Computed values

DFT (PBEsol) gives MoCuAl (space group I4mm, No. 107) a (ρλ)_ab of 8.831 10⁻¹⁶ Ω m² and a c-axis resistivity scaling figure of merit (ρ0λ) of 14.93 10⁻¹⁶ Ω m².
BEEF-vdW gives Lu2NO (space group R-3m) a (ρλ)_ab of 11.59 10⁻¹⁶ Ω m² and a c-axis resistivity scaling figure of merit (ρ0λ) of 15.07 10⁻¹⁶ Ω m².